Simulation summary

1. cobalt at a coherent Σ3 (111)[1-10] twin boundary in face-centered cubic rhodium, substitutional (Rh replaced), solute loading 3.2 atoms per nm²: LDA magnetic moment of the Co solute 1.64 Bohr magnetons